gaseous Ti(CH2tBu)Cl3, name: trichloro(neopentyl)titanium | r2SCAN-D4//ωB97X-D3(BJ) (remark: not checked against measurements; the ion is at best metastable) | adiabatic ionization potential: 8.73 eV